Calculated properties

Within r²SCAN+rVV10, Pt substituting for Cd in Cd2SnO4 in Pbam (1 in 8) is found to have a calculated maximum gap around the Fermi energy of 0.574 eV and a calculated energy gap between occupied and unoccupied states of 0.574 eV.